| formula | space group | system | method | calculated widest gap near the Fermi level [eV] | calculated gap between filled and empty levels [eV] |
|---|---|---|---|---|---|
| MgPbSSe | P-6m2 | neutral Se-on-Pb antisite, 32-atom cell | evGW0@r²SCAN | 1.321 | 1.321 |